crystal, space group, functional, result
tetragonal NbNaKOF5, "P4/nmm, No. 129", r2SCAN, hole mass parallel to the c-axis 5.1 m_e
Na2LaInCl6, R3, r2SCAN+rVV10, valence-band hole effective mass within the ab plane 11 m_e; hole mass parallel to the c-axis 3.6 m_e